{"compound": "Mn3Al", "space_group": "No. 139", "system": "-1% biaxial strain in the (001) plane", "method": "GGA-PBEsol", "lattice parameter a [angstrom]": 3.714, "unit cell dimension c [angstrom]": 6.910, "volumetric mass density [g/cc]": 6.681, "⟨d_NN⟩ [angstrom]": 2.536, "shortest Al–X distance (X in the first shell) [angstrom]": 2.536, "distance from aluminum to the furthest atom in its first coordination sphere [angstrom]": 2.626}
{"compound": "K2NiF4", "space_group": "No. 139", "method": "GGA-PBEsol", "lattice parameter a [angstrom]": 4.005, "unit cell dimension c [angstrom]": 12.94, "volumetric mass density [g/cc]": 3.405, "⟨d_NN⟩ [angstrom]": 2.172, "shortest F–X distance (X in the first shell) [angstrom]": 1.996, "distance from fluorine to the furthest atom in its first coordination sphere [angstrom]": 2.003, "observed": "a = 4.012, c = 13.076 Å (K2NiF4 type)"}